Computed values

Formula	Case	Theory	Remark	Result
isolated slab with 6 metal-atom layers built from bulk P21/c Hf0.5Zr0.5O2 in the (001) orientation	Hf and Zr in alternate planes, 2×1 cell, bare, doped with 1 Ta for Hf and 1 N for O per 53 Å² cell, dopants in the outermost cation layer at the face with the lower vacuum level before doping	r2SCAN+rVV10	not checked against measurements	average change in bond vectors upon doping, cation layer 1 counted from the side whose vacuum level is higher before doping 0.00 Å; average change in bond vectors upon doping, cation layer 2 counted from the side whose vacuum level is higher before doping 0.00 Å; average change in bond vectors upon doping, cation layer 3 counted from the side whose vacuum level is higher before doping 0.01 Å; average change in bond vectors upon doping, cation layer 4 counted from the side whose vacuum level is higher before doping 0.02 Å; average change in bond vectors upon doping, cation layer 5 counted from the side whose vacuum level is higher before doping 0.06 Å; average change in bond vectors upon doping, cation layer 6 counted from the side whose vacuum level is higher before doping 0.10 Å
isolated slab with 6 metal-atom layers built from bulk P21/c HfO2 in the (111) orientation	bare film, 1 Hf replaced by Si per 49 Å², dopants in the first cation layer	r2SCAN+rVV10	not checked against measurements	layer-resolved mean bond-vector change on doping, cation layer 1 from the dopant side 0.60 Å; layer-resolved mean bond-vector change on doping, cation layer 2 from the dopant side 0.14 Å; layer-resolved mean bond-vector change on doping, cation layer 3 from the dopant side 0.05 Å; layer-resolved mean bond-vector change on doping, cation layer 4 from the dopant side 0.03 Å; layer-resolved mean bond-vector change on doping, cation layer 5 from the dopant side 0.01 Å; layer-resolved mean bond-vector change on doping, cation layer 6 from the dopant side 0.01 Å
slab model of the orthorhombic Pca21 ZrO2 (111) surface (free-standing, 6 cation layers)	polar axis c, with 1 × (OH⁻ added on the positive face and H⁺ added on the negative face), doped with 1 Al for Zr and 1 interstitial H per 46 Å² cell, dopants in the outermost cation layer at the polarization's negative face	r2SCAN+rVV10	not checked against measurements; includes a lasting rearrangement of the host	layer-resolved mean bond-vector change on doping, cation layer 1 from the positive polar surface 0.00 Å; layer-resolved mean bond-vector change on doping, cation layer 2 from the positive polar surface 0.00 Å; layer-resolved mean bond-vector change on doping, cation layer 3 from the positive polar surface 0.01 Å; layer-resolved mean bond-vector change on doping, cation layer 4 from the positive polar surface 0.02 Å; layer-resolved mean bond-vector change on doping, cation layer 5 from the positive polar surface 0.13 Å; layer-resolved mean bond-vector change on doping, cation layer 6 from the positive polar surface 0.76 Å
a free-standing (001) film of 6 cation layers cut from monoclinic (P21/c) HfO2	2×1 cell, bare, doped with 1 Ca for Hf and 1 O vacancy per 53 Å² cell, dopants in the middle layers	r2SCAN+rVV10	not checked against measurements	average bond-vector change from doping in the 1-from-surface cation layer, both-face mean 0.04 Å; average bond-vector change from doping in the 2-from-surface cation layer, both-face mean 0.08 Å; average bond-vector change from doping in the 3-from-surface cation layer, both-face mean 0.28 Å
isolated slab with 6 metal-atom layers built from bulk P21/c HfO2 in the (001) orientation	2×1 surface cell, unpassivated surfaces, 2 La_Hf and 1 V_O per 53 Å² supercell, dopants in the central layers of the slab	r2SCAN+rVV10	not checked against measurements; the doped film is only metastable	average bond-vector change from doping in the 1-from-surface cation layer, both-face mean 0.07 Å; average bond-vector change from doping in the 2-from-surface cation layer, both-face mean 0.14 Å; average bond-vector change from doping in the 3-from-surface cation layer, both-face mean 0.42 Å
a free-standing (111) film of 6 cation layers cut from cubic (fluorite, Fm-3m) CeO2	1×2 cell, bare, doped with 1 Hf for Ce per 102 Å² cell, dopants in the middle layers	r2SCAN+rVV10	not checked against measurements	average bond-vector change from doping in the 1-from-surface cation layer, both-face mean 0.01 Å; average bond-vector change from doping in the 2-from-surface cation layer, both-face mean 0.01 Å; average bond-vector change from doping in the 3-from-surface cation layer, both-face mean 0.04 Å
a free-standing (100) film of 6 cation layers cut from polar orthorhombic (Pca21) ZrO2	polar axis c, 1×2 cell, bare, doped with 1 Ba for Zr and 1 O vacancy per 51 Å² cell, dopants in the outermost cation layer	r2SCAN+rVV10	not checked against measurements; the doped film is only metastable	layer-resolved mean bond-vector change on doping, cation layer 1 from the dopant side 0.69 Å; layer-resolved mean bond-vector change on doping, cation layer 2 from the dopant side 0.25 Å; layer-resolved mean bond-vector change on doping, cation layer 3 from the dopant side 0.07 Å; layer-resolved mean bond-vector change on doping, cation layer 4 from the dopant side 0.03 Å; layer-resolved mean bond-vector change on doping, cation layer 5 from the dopant side 0.02 Å; layer-resolved mean bond-vector change on doping, cation layer 6 from the dopant side 0.01 Å
isolated slab with 6 metal-atom layers built from bulk P21/c Hf0.5Zr0.5O2 in the (-111) orientation	alternate hafnium and zirconium planes, bare faces, 2 lutetium in place of hafnium and 1 oxygen vacancy per 44 Å² cell, dopants in the second cation layer	r2SCAN+rVV10	not checked against measurements; includes a move of the O vacancy to the surface	layer-resolved mean bond-vector change on doping, cation layer 1 from the dopant side 0.82 Å; layer-resolved mean bond-vector change on doping, cation layer 2 from the dopant side 0.37 Å; layer-resolved mean bond-vector change on doping, cation layer 3 from the dopant side 0.17 Å; layer-resolved mean bond-vector change on doping, cation layer 4 from the dopant side 0.09 Å; layer-resolved mean bond-vector change on doping, cation layer 5 from the dopant side 0.05 Å; layer-resolved mean bond-vector change on doping, cation layer 6 from the dopant side 0.03 Å
unsupported (110) slab of rutile TiO2 (space group P42/mnm) containing 6 cation layers	2×1 in-plane supercell, bare slab, 1 Sr replacing Ti plus 1 O vacancy in a 38 Å² cell, dopants in the topmost cation layer	r2SCAN+rVV10	not checked against measurements	layer-resolved mean bond-vector change on doping, cation layer 1 from the dopant side 1.15 Å; layer-resolved mean bond-vector change on doping, cation layer 2 from the dopant side 0.16 Å; layer-resolved mean bond-vector change on doping, cation layer 3 from the dopant side 0.07 Å; layer-resolved mean bond-vector change on doping, cation layer 4 from the dopant side 0.03 Å; layer-resolved mean bond-vector change on doping, cation layer 5 from the dopant side 0.01 Å; layer-resolved mean bond-vector change on doping, cation layer 6 from the dopant side 0.01 Å
a free-standing (001) film of 6 cation layers cut from polar orthorhombic (Pca21) ZrO2	polar axis c, 1×2 cell, with 2 × (OH⁻ added on the positive face and H⁺ added on the negative face), doped with 2 Sm for Zr and 1 O vacancy per 53 Å² cell, dopants in the middle layers	r2SCAN+rVV10	not checked against measurements; the doped film is only metastable	layer-resolved mean bond-vector change on doping, cation layer 1 from the positive polar surface 0.03 Å; layer-resolved mean bond-vector change on doping, cation layer 2 from the positive polar surface 0.05 Å; layer-resolved mean bond-vector change on doping, cation layer 3 from the positive polar surface 0.18 Å; layer-resolved mean bond-vector change on doping, cation layer 4 from the positive polar surface 0.39 Å; layer-resolved mean bond-vector change on doping, cation layer 5 from the positive polar surface 0.54 Å; layer-resolved mean bond-vector change on doping, cation layer 6 from the positive polar surface 0.50 Å
slab model of the orthorhombic Pca21 HfO2 (100) surface (free-standing, 6 cation layers)	polar axis c, 1×2 cell, bare, doped with 1 Y for Hf and 1 interstitial H per 51 Å² cell, dopants in the middle layers	r2SCAN+rVV10	not checked against measurements; the doped film is only metastable	average bond-vector change from doping in the 1-from-surface cation layer, both-face mean 0.09 Å; average bond-vector change from doping in the 2-from-surface cation layer, both-face mean 0.12 Å; average bond-vector change from doping in the 3-from-surface cation layer, both-face mean 0.12 Å
isolated slab with 6 metal-atom layers built from bulk P21/c Hf0.5Zr0.5O2 in the (-111) orientation	Hf/Zr alternating planes, non-passivated, 2 Sm_Hf and 1 V_O in each 44 Å² cell, dopants placed in the outermost cation layer	r2SCAN+rVV10	not checked against measurements	layer-resolved mean bond-vector change on doping, cation layer 1 from the dopant side 0.49 Å; layer-resolved mean bond-vector change on doping, cation layer 2 from the dopant side 0.08 Å; layer-resolved mean bond-vector change on doping, cation layer 3 from the dopant side 0.02 Å; layer-resolved mean bond-vector change on doping, cation layer 4 from the dopant side 0.01 Å; layer-resolved mean bond-vector change on doping, cation layer 5 from the dopant side 0.01 Å; layer-resolved mean bond-vector change on doping, cation layer 6 from the dopant side 0.00 Å
slab model of the orthorhombic Pca21 Hf0.5Zr0.5O2 (001) surface (free-standing, 6 cation layers)	c-axis polar, Hf and Zr planes alternating, (1×2) cell, 2 OH⁻ adsorbed at the positive polar face and 2 H⁺ at the negative polar face, 2 Dy substituted for Hf and 1 O vacancy in each 53 Å² cell, dopants in the first cation layer of the negative polar face	r2SCAN+rVV10	not checked against measurements; includes a lasting rearrangement of the host	layer-resolved mean bond-vector change on doping, cation layer 1 from the positive polar surface 0.00 Å; layer-resolved mean bond-vector change on doping, cation layer 2 from the positive polar surface 0.01 Å; layer-resolved mean bond-vector change on doping, cation layer 3 from the positive polar surface 0.02 Å; layer-resolved mean bond-vector change on doping, cation layer 4 from the positive polar surface 0.07 Å; layer-resolved mean bond-vector change on doping, cation layer 5 from the positive polar surface 0.29 Å; layer-resolved mean bond-vector change on doping, cation layer 6 from the positive polar surface 0.75 Å
free-standing fluorite-type CeO2 (Fm-3m) nanosheet with (111) faces and 6 cation layers	1×2 surface cell, unpassivated surfaces, 2 Y_Ce and 1 V_O per 102 Å² supercell, dopants in the central layers of the slab	r2SCAN+rVV10	not checked against measurements	average bond-vector change from doping in the 1-from-surface cation layer, both-face mean 0.01 Å; average bond-vector change from doping in the 2-from-surface cation layer, both-face mean 0.06 Å; average bond-vector change from doping in the 3-from-surface cation layer, both-face mean 0.13 Å
free-standing Hf0.5Zr0.5O2 slab (parent phase: tetragonal P42/nmc, orientation: (101), cation layers: 6)	indexed on a 3.6 × 3.6 × 5.2 Å cell, Hf and Zr in alternate planes, with 2 H2O taken up on each face, doped with 2 N for O and 1 O vacancy per 45 Å² cell, dopants in the middle layers	r2SCAN+rVV10	not checked against measurements; sensitive to the arrangement of H	average change in bond vectors upon doping, cation layer 1 counted from the side whose vacuum level is higher before doping 0.20 Å; average change in bond vectors upon doping, cation layer 2 counted from the side whose vacuum level is higher before doping 0.43 Å; average change in bond vectors upon doping, cation layer 3 counted from the side whose vacuum level is higher before doping 0.44 Å; average change in bond vectors upon doping, cation layer 4 counted from the side whose vacuum level is higher before doping 0.10 Å; average change in bond vectors upon doping, cation layer 5 counted from the side whose vacuum level is higher before doping 0.03 Å; average change in bond vectors upon doping, cation layer 6 counted from the side whose vacuum level is higher before doping 0.01 Å
isolated slab with 6 metal-atom layers built from bulk P21/c ZrO2 in the (-111) orientation	In-doped in the first subsurface cation layer, 2 In on Zr sites and 1 oxygen vacancy per 44 Å², unpassivated	r2SCAN+rVV10	not checked against measurements; includes a move of the O vacancy to the surface	layer-resolved mean bond-vector change on doping, cation layer 1 from the dopant side 0.82 Å; layer-resolved mean bond-vector change on doping, cation layer 2 from the dopant side 0.36 Å; layer-resolved mean bond-vector change on doping, cation layer 3 from the dopant side 0.16 Å; layer-resolved mean bond-vector change on doping, cation layer 4 from the dopant side 0.09 Å; layer-resolved mean bond-vector change on doping, cation layer 5 from the dopant side 0.05 Å; layer-resolved mean bond-vector change on doping, cation layer 6 from the dopant side 0.04 Å
isolated slab with 6 metal-atom layers built from bulk P21/c Hf0.5Zr0.5O2 in the (111) orientation	Hf/Zr planar ordering, bare, 2 Gd_Hf and 1 V_O per 49 Å² cell, dopants in the central layers	r2SCAN+rVV10	not checked against measurements	average bond-vector change from doping in the 1-from-surface cation layer, both-face mean 0.06 Å; average bond-vector change from doping in the 2-from-surface cation layer, both-face mean 0.11 Å; average bond-vector change from doping in the 3-from-surface cation layer, both-face mean 0.31 Å
isolated slab with 6 metal-atom layers built from bulk P21/c HfO2 in the (-111) orientation	bare, defects per 44 Å²: 2 Al on Hf and 1 V_O, dopant position: middle layers	r2SCAN+rVV10	not checked against measurements	average bond-vector change from doping in the 1-from-surface cation layer, both-face mean 0.08 Å; average bond-vector change from doping in the 2-from-surface cation layer, both-face mean 0.14 Å; average bond-vector change from doping in the 3-from-surface cation layer, both-face mean 0.36 Å
unsupported w-ZnO(10-10) film (P6_3mc, 6 cation layers)	(2×1) slab cell, clean, 1 In-for-Zn and 1 N-for-O substitutions per 34 Å² surface unit cell, dopants in the subsurface cation layer (second from the surface)	r2SCAN+rVV10	not checked against measurements	layer-resolved mean bond-vector change on doping, cation layer 1 from the dopant side 0.07 Å; layer-resolved mean bond-vector change on doping, cation layer 2 from the dopant side 0.10 Å; layer-resolved mean bond-vector change on doping, cation layer 3 from the dopant side 0.06 Å; layer-resolved mean bond-vector change on doping, cation layer 4 from the dopant side 0.01 Å; layer-resolved mean bond-vector change on doping, cation layer 5 from the dopant side 0.01 Å; layer-resolved mean bond-vector change on doping, cation layer 6 from the dopant side 0.00 Å
a free-standing (10-10) film of 6 cation layers cut from wurtzite (P63mc) ZnO	2×1 cell, bare, doped with 1 Be for Zn per 34 Å² cell, dopants in the outermost cation layer	r2SCAN+rVV10	not checked against measurements	layer-resolved mean bond-vector change on doping, cation layer 1 from the dopant side 0.24 Å; layer-resolved mean bond-vector change on doping, cation layer 2 from the dopant side 0.06 Å; layer-resolved mean bond-vector change on doping, cation layer 3 from the dopant side 0.02 Å; layer-resolved mean bond-vector change on doping, cation layer 4 from the dopant side 0.01 Å; layer-resolved mean bond-vector change on doping, cation layer 5 from the dopant side 0.01 Å; layer-resolved mean bond-vector change on doping, cation layer 6 from the dopant side 0.01 Å
a free-standing (101) film of 6 cation layers cut from anatase (I41/amd) TiO2	2×1 cell, bare, doped with 1 Zr for Ti per 39 Å² cell, dopants in the outermost cation layer	r2SCAN+rVV10	not checked against measurements	layer-resolved mean bond-vector change on doping, cation layer 1 from the dopant side 0.11 Å; layer-resolved mean bond-vector change on doping, cation layer 2 from the dopant side 0.05 Å; layer-resolved mean bond-vector change on doping, cation layer 3 from the dopant side 0.02 Å; layer-resolved mean bond-vector change on doping, cation layer 4 from the dopant side 0.01 Å; layer-resolved mean bond-vector change on doping, cation layer 5 from the dopant side 0.01 Å; layer-resolved mean bond-vector change on doping, cation layer 6 from the dopant side 0.00 Å
slab model of the orthorhombic Pca21 ZrO2 (010) surface (free-standing, 6 cation layers)	polar axis c, 2×1 cell, bare, 2 Y for Zr and 1 O vacancy per 54 Å² cell, dopants in the middle layers	r2SCAN+rVV10	not checked against measurements; the doped film is only metastable	average bond-vector change from doping in the 1-from-surface cation layer, both-face mean 0.16 Å; average bond-vector change from doping in the 2-from-surface cation layer, both-face mean 0.41 Å; average bond-vector change from doping in the 3-from-surface cation layer, both-face mean 0.29 Å